Within r2SCAN+SOC, the (10-11) surface of Ta3Mo4 (R-3m, no. 166) (d_slab = 11.4 Å) is found to have a work function of 3.87 eV. Within GGA-PBEsol, a neutral Zr_Sr center in SrZrN2 (R-3m, no. 166) (pure-element reservoirs, 52-atom supercell) (remark: doubtful) is found to have a formation energy of -1.58 eV. A neutral H_i center in filled beta-Mn-type Mo3Ni2N (cell size N_atoms = 24) was studied in WC, where its density of states within about 0.4 eV of the Fermi level equals 0.583 states/eV per atom. Within GGA-PBEsol, the (010) surface of Ag2HgSiSeTe3 (Cm, no. 8) (d_slab = 13.1 Å) is found to have a computed smallest direct gap of 0.746 eV. ordered Ge2.5Si1.5C (Imm2, no. 44) was studied in rev-vdW-DF2, where its density of states within about 0.2 eV of the Fermi level equals 0.102 states/eV per atom. An Al_Hg center (next to 1 S and 3 Se) in CdHg3S3Se (R3m, no. 160) (1-in-12 replacement) was studied in HSE, where its computed widest gap near the Fermi level equals 0.621 eV and its computed gap between filled and empty levels equals 0.000 eV. Ga4Al3N7 (Cm) was studied in HSE, where its computed widest gap near the Fermi level equals 3.992 eV and its computed gap between filled and empty levels equals 3.992 eV. Within r2SCAN+SOC, the (110) surface of In2BiTe (Cmcm, no. 63) (d_slab = 9.1 Å) is found to have a density of states within about 0.2 eV of the Fermi level of 0.314 states/eV per atom.